free pair of neutral arsenic and rhodium atoms, lowest electronic state found, classical scattering, repulsive part of the potential, vs. center-of-mass energy / scalar-relativistic r2SCAN (remark: not checked against measurements) / momentum-transfer cross section at 100 eV 4.36 Å² / momentum-transfer cross section at 300 eV 2.85 Å² / momentum-transfer cross section at 1000 eV 1.55 Å² / momentum-transfer cross section at 3000 eV 0.824 Å²
amorphous SiO2 terminated by -OSi(CH₃)₃ at 2.1 nm⁻² and -OH at 2.1 nm⁻², etch step (*O)3Si(OSi(CH3)3) + HCl(g) → (*O)2SiCl(OSi(CH3)3) + *OH (HCl breaking the Si-O back bond), initial coordination shell of the reacting Si: 4 O at 1.59, 1.61, 1.65 and 1.65 Å, scissile bond 1.65 Å, supercell area 1.45 nm² / transition-state theory on HSE06-D3(BJ)//r2SCAN+rVV10 with a CCSD(T) cluster correction (remark: r2SCAN+rVV10 missed its lab check on barriers; one patch of a glass that a learned potential made; one site of one small amorphous model) / log10(r/s⁻¹) for barrier crossing per vacant site from the gas at 1 Torr and 25 °C -24.0 / log10(r/s⁻¹) for barrier crossing per vacant site from the gas at 1 Torr and 250 °C -12.6 / log10(r/s⁻¹) for barrier crossing per vacant site from the gas at 1 Torr and 600 °C -6.5 / base-10 logarithm of the first-order rate constant in s⁻¹ for reaction of the adsorbed reactant at 25 °C -19.5 / base-10 logarithm of the first-order rate constant in s⁻¹ for reaction of the adsorbed reactant at 250 °C -6.0 / base-10 logarithm of the first-order rate constant in s⁻¹ for reaction of the adsorbed reactant at 600 °C 1.2
NHNH adsorbed on Rh(211) / rev-vdW-DF2 / adsorption-induced change in zero-point energy 0.09 eV / q_Bader(ads) -0.42 e / adsorption-induced work function shift Δφ for a surface area of 1.07 nm² per adsorbate -0.49 eV / highest harmonic wavenumber of the adsorbate 3315 cm^-1
C atom in an interstitial site of the asymmetric 22° (10 -9 -1 7)/(5 -11 6 7) GB in hcp Ru, site no. 9 of 101 in order of increasing energy from a machine-learning potential, 0.84 solutes per nm² / RPBE (remark: not checked against measurements; it moved off that site as it relaxed) / ΔE_seg (reference: solute at its most stable site in bulk Ru, negative = favourable) -1.38 eV
NaCl-type MgO–BeO superlattice with (111) orientation, 1 and 1 cation planes in turn, stress-free, space group R32, pseudocubic axes a ≤ b ≤ c / PBEsol on r2SCAN+rVV10 geometries (remark: not checked against measurements; the rock-salt cell is probably only metastable; the structure is a saddle, not a minimum) / avg. O Born effective charge (BEC, aa component) -2.04 e / average Born effective charge of O along the b axis -2.04 e / average Born effective charge of O along the c axis -2.04 e
GaN with Si3N4 films on its polar faces, N vacancy (charge +1; 5.1 Å into the amorphous Si3N4 from the interface at the Ga face (0001) of GaN; nearest its centre are Si at 1.7 Å, Si at 2.1 Å and N at 2.7 Å) in a stack / PBEsol on HSE06 geometries (remark: atoms' shifts narrowly missed their lab check; one small model of the interface; includes a wider rearrangement of the stack; atoms move off their sites) / initial-state shift in the 1s binding energy of one nitrogen atom caused by the defect centered 3.3 Å away -0.03 eV / defect-induced Si 2p core-level binding energy shift (initial-state approximation, single atom at 3.4 Å from the defect centre, lower-valued of 2 groups there) -0.22 eV / defect-induced initial-state Si 2p binding-energy shift for one atom 3.4 Å from the defect center (higher-valued of 2 site types at that distance) 0.41 eV
an isolated pair of neutral B and Ne atoms, lowest electronic state found, positive if the Ne end is positive / scalar-relativistic r2SCAN / dipole moment at R = 0.05 Å 0.35 D / dipole moment at R = 0.07 Å -0.75 D / dipole moment at R = 0.1 Å -1.35 D / dipole moment at R = 0.125 Å -1.79 D / dipole moment at R = 0.15 Å -0.51 D / dipole moment at R = 0.2 Å -0.91 D
2H-MoS2 (P63/mmc) with P on 2.08% of the S sites (7.7×10²⁰ cm⁻³), bulk layered crystal, periodic array of neutral dopants, at the undoped r2SCAN+rVV10 lattice, no spin-orbit coupling / r2SCAN on r2SCAN+rVV10 geometries (remark: the same calculation in HSE06 missed its lab check) / Drude effective mass for an equal density of holes in the rigid bands of the undoped host 0.858 m0 / unscreened plasmon energy of the undoped host at matched hole density in the rigid-band approximation (RBA) 1.11 eV
In-doped polar orthorhombic HfO2 (Pca2₁) with In on 6.25% of cation sites and charge-compensating vacancies on 1.56% of O sites, (001) thin film under 0% biaxial strain, one quasirandom Hf30In2O63 supercell / LDA (remark: not checked against measurements) / ε_r^S (static, mean) 20.8 / static dielectric constant normal to the film at fixed strain 21.3 / ⟨ε_∞⟩ 5.12 / κ along the long axis a (static, fixed strain) 18.6 / κ along b (static, fixed strain) 22.6 / ε_cc(0) at fixed strain, c being the polar axis 21.3
O vacancy near the interface in HfO2/SiO2/Si(001), 0.1 Å into the amorphous HfO2 from interface 2, the first interface of SiO2 with HfO2, at a site bonded to 2 Hf + 1 Si / HISS (remark: one site in one model; a nearby site is lower; a lower state of another sort isn't counted; the defect moves or rebonds away from this site; not converged with the cell's size; the same calculation in HSE06 missed its lab check) / U_eff (q = 0) 1.59 eV
threefold-coordinated Ga atom with one dangling bond and three N neighbours, near the interface between SiO2 and GaN(1-100), 0.7 Å deep in GaN, measured from interface 2 / TASK (remark: one site in one model; the same calculation in HSE06 failed its lab check on Si and SiC) / ε(+1/0) − E_VBM, GaN 2.43 eV
diamond cubic Si [Fd-3m], Sb on Si's site next to interstitial N, charge +1, spin 1/2, about Cs symmetry, nucleus: Si with 4 Si at 2.36 to 2.37 Å, 9.54 Å from the atom with the most spin / PBEsol on HSE06 geometries (remark: sensitive to the k-mesh; the isotropic part lacks core polarization) / ²⁹Si isotropic hyperfine coupling constant -8.44 MHz / ²⁹Si anisotropic hyperfine parameter b (with A∥ = a + 2b) -1.21 MHz
amorphous indium zinc oxide with an atomic In:Zn ratio of 1:3, O atom (bonded to 1 In and 3 Zn; 3.06 Å from the defect) at an O vacancy (charge 0; the missing O was bonded to 3 In and 1 Zn; nearest metals In at 2.0 Å, In at 2.0 Å, In at 2.7 Å, Zn at 2.7 Å and Zn at 2.9 Å) / r²SCAN (remark: not checked against measurements; a learned potential made the glass; it may ionize in a larger cell; with the core hole its sign may differ) / initial-state oxygen 1s core-electron binding energy minus its mean value in the film without defects -0.29 eV / O 1s BE shift (initial state only, same atom, defective minus pristine) 0.07 eV
In-Ga-Zn oxide (amorphous, 2:3:1 metal atomic ratio), O atom (bonded to 3 Ga; 3.38 Å from the defect) at interstitial H (charge -1; as H on metal; nearest metals Zn at 1.6 Å, Ga at 2.6 Å, Ga at 2.7 Å, Ga at 3.1 Å and Ga at 3.1 Å) / LAK on r2SCAN geometries (remark: such values missed their lab check; a learned potential made the glass; usually not the lowest form at this charge) / nuclear quadrupole coupling constant C_Q of ¹⁷O 3.96 MHz
the reaction MoO(EtCp)* → MoO* + (EtCp)* on Mo(110) / rev-vdW-DF2 (remark: this method missed its lab check; the saddle has no imaginary mode on a rigid slab) / E_a from the adsorbed reactant 0.84 eV
gas-phase dissociative electron attachment e⁻ + Ge(OH)(dmap) → Ge(dmap) + OH⁻, dmap: 1-dimethylamino-2-propoxo / r2SCAN-D4//ωB97X-D3(BJ) (remark: not checked against measurements) / thermochemical threshold at 0 K 2.67 eV
a-Al2O3 with an OH site density of 7.2 sites/nm², reaction SiHCl3 → SiHCl2* + Cl*, 10 Pa gas pressure, 1.11 nm² cell / transition-state theory on optB88-vdW//r2SCAN+rVV10 (remark: r2SCAN+rVV10 missed its lab check on sticking probabilities; a product has no bond to the surface, and might desorb; includes a surface proton's move; one patch of a glass that a learned potential made; other bonds change too; the product can fall back, so it assumes a further step that takes 1 s; the slab has a lower form; with estimated vibrations) / log₁₀ of the net reaction rate per surface site (s⁻¹) at 150 °C, side reactions ignored -1.8 / log₁₀ of the net reaction rate per surface site (s⁻¹) at 250 °C, side reactions ignored -4.1 / log₁₀ of the net reaction rate per surface site (s⁻¹) at 350 °C, side reactions ignored -5.6 / log₁₀ of the net reaction rate per surface site (s⁻¹) at 450 °C, side reactions ignored -6.7
tetragonal Re2Al [I4/mmm, No. 139], native Al interstitial, lowest-energy non-dumbbell interstitial found, in an open site / r2SCAN + dilute-defect thermodynamics with r2SCAN vibrations (remark: not checked against measurements) / log10 c_eq (per lattice site) at 400 °C, stoichiometric composition -53.5 / log10 c_eq (per lattice site) at 400 °C, Al-rich by 0.2 at.% -48.7 / log10 c_eq (per lattice site) at 400 °C, Re-rich by 0.2 at.% -58.3
gas-phase dissociative ionization e⁻ + AlH(nPr) → Al(nPr)⁺ + H + 2 e⁻ / r2SCAN-D4//ωB97X-D3(BJ) (remark: not checked against measurements) / thermochemical threshold at 0 K 9.36 eV
TiN(001)–monoclinic ZrO2(010)–TiN(001) sandwich structure, Zr atom (bonded to 5 O at 1.95 to 2.23 Å and 1 N at 2.20 Å; 2.3 Å into the monoclinic ZrO2(010) from the electrode's outer plane) in a stack / r2SCAN ΔSCF (remark: atoms' shifts narrowly missed their lab check; one small model of the interface; the stack has a lower, rebuilt form; the stack's own moments are left out; a final state screened by an electron from the metal, up to 1 eV under the poorly screened one; the oxide's binding energies are probably too high) / Zr 3d BE shift vs. ZrF4(g) (solid from E_F, gas from E_vac) -9.72 eV
interstitial H in amorphous In-Ga-Zn oxide (In:Ga:Zn = 5:1:3), mean over O sites bonded to 1 In + 3 Zn / r²SCAN (remark: a learned potential made the glass; not checked against measurements) / energy referenced to the average over O sites, charge +1 -0.14 eV
gas-phase ion-pair formation e⁻ + LaCp2 → LaCp⁺ + Cp⁻ + e⁻ / B2GP-PLYP-D3(BJ)//ωB97X-D3(BJ) (remark: not checked against measurements) / thermochemical threshold at 0 K 7.43 eV
monoclinic HfO2 [P21/c, No. 14], native O interstitial neighboring a Sn substitutional on Hf, C1 geometry, q = +2 / RPBE at r2SCAN's lattice / length of the defect's shortest O-O bond 1.456 Å
rhombohedral ZnInGaO4 [R3m, No. 160], Nb substitutional on In, each chemical potential set to the energy per atom of the pure element / rev-vdW-DF2 with HSE06 band edges (remark: not checked against measurements) / formation energy (E_F = E_g/2) -4.24 eV / equilibrium charge state for a mid-gap Fermi level 2 e
hexagonal Os2B3 [P63/mmc, No. 194], geometry optimized at the r²SCAN level / r2SCAN + Boltzmann transport with a constant mean free path (remark: this method missed its lab check) / ordinary low-field Hall coefficient R_H for B ∥ a at 295 K (negative for electrons) 5.71 ×10⁻¹⁰ m³/C / R_H (ordinary, B → 0, B ∥ c, T = 295 K, negative if electron-like) -2.13 ×10⁻¹⁰ m³/C / low-field ordinary Hall constant at 295 K, averaged over field directions (positive if hole-like) 3.10 ×10⁻¹⁰ m³/C
clean rutile TiO2(110) surface, top Ti atom (originally bonded to 5 O) carrying 1 CF3COO (the surface has 1 H on its O atoms), 1.15 nm² slab cell / r2SCAN+rVV10 (remark: sensitive to the slab's thickness) / atoms-in-molecules (AIM) Bader charge of Ti 2.38 e / total ligand charge by Bader partitioning -0.68 e / outward movement of the Ti atom 0.15 Å / shortest Ti–surface bond length 1.91 Å / number of surface bonds retained by the Ti atom 5
gas-phase dissociative ionization e⁻ + Ta(OEt) → Ta + OEt⁺ (rearranged) + 2 e⁻ / PBE0-D3(BJ)//ωB97X-D3(BJ) (remark: not checked against measurements; includes a large, rough spin-orbit shift; an atom's spin-orbit lowering may be too small) / thermochemical threshold at 0 K 10.67 eV
isolated Bi adatom on the clean (010) surface of NiSi (space group Pnma, shortest axis b), including reactive configurations with the surface / RPBE (remark: the same calculation in r2SCAN+rVV10 missed its lab check; may include a change of the surface itself; it reacts with the surface, and a lower structure may well be missing; the thin slab distorts; the surface is metastable, as it has a lower form) / energy required to remove the adatom from the surface to vacuum as a free atom 2.94 eV
wurtzite-structure GaN containing 8.33 at.% strontium and 8.33 at.% tin relative to total cations, unstressed, one Ga40Sr4Sn4N48 SQS, uniform polarity inversion across the flat-layer hexagonal state / r²SCAN (remark: not checked against measurements) / energy barrier for polarization reversal 429.1 meV per formula unit / energy of the switched state referenced to the as-built state, dopants staying on the same sites 11.6 meV per formula unit / spontaneous polarization P_s (half the switched charge along c) 124.5 μC/cm2
gas-phase dissociative ionization e⁻ + SiMe3(OCH2CF3) → SiMe3⁺ + OCH2CF3 + 2 e⁻ / ωB97M-V//ωB97X-D3(BJ) (remark: not checked against measurements) / thermochemical threshold at 0 K 11.25 eV
MgO, magnesium divacancy, charge -2, spin 1, about D2h symmetry, nucleus: O with 5 Mg at 2.01 to 2.06 Å, 3.16 Å from the atom with the most spin, mean of 4 alike / DD-PBE0 on HSE06 geometries / ¹⁷O isotropic hyperfine coupling constant -1.75 MHz / electron–nuclear dipolar coupling constant T for ¹⁷O (A∥ = A_iso + 2T) -1.49 MHz / quadrupolar coupling constant χ of oxygen-17 1.04 MHz / Voronoi atomic spin population ρ 0.018 electrons
polar orthorhombic (Pca21) ZrO2, (111) film at -3% biaxial strain / PBEsol (remark: not checked against measurements) / ε_r^S (static, mean) 24.9 / static dielectric constant normal to the film at fixed strain 26.7 / ⟨ε_∞⟩ 5.54 / κ along the long axis a (static, fixed strain) 21.0 / κ along b (static, fixed strain) 26.1 / ε_cc(0) at fixed strain, c being the polar axis 27.6